{"formula": "BN", "sg": "F-43m", "case": "Cu on B's site, charge +1, spin 3/2, about Td symmetry, nucleus: B with 4 N at 1.56 to 1.57 Å, 3.62 Å from the atom with the most spin, mean of 6 alike", "xc": "HSE06", "¹¹B nuclear quadrupole coupling eQV_zz/h [MHz]": -0.09, "spin density integrated over the atom's Voronoi cell [electrons]": 0.000}
{"formula": "sinoite (disilicon dinitride oxide)", "case": "(B_Si + O_N) complex, charge +1, spin 1/2, about C1 symmetry, nucleus: B with 1 O at 1.35 Å and 2 N at 1.44 to 1.55 Å, part of the defect, 1.55 Å from the atom with the most spin", "xc": "HSE06", "¹¹B nuclear quadrupole coupling eQV_zz/h [MHz]": 3.47, "asymmetry parameter of the electric-field-gradient (EFG) tensor": 0.51, "spin density integrated over the atom's Voronoi cell [electrons]": -0.011, "net s-electron spin within the atom's projector augmented-wave sphere [electrons]": -0.005, "site-projected net spin of p character (PAW sphere) [electrons]": -0.014}
{"formula": "4H-SiC", "sg": "P63mc", "case": "B on Si's site next to Sc on Si's site, 4H polytype, charge -1, spin 1/2, on the hexagonal site of Si and the quasi-cubic site of Si, about Cs symmetry, nucleus: B with 4 C at 1.69 to 1.82 Å, part of the defect, 1.69 Å from the atom with the most spin", "xc": "r2SCAN on HSE06 geometries", "¹¹B nuclear quadrupole coupling eQV_zz/h [MHz]": -0.43, "spin density integrated over the atom's Voronoi cell [electrons]": -0.012}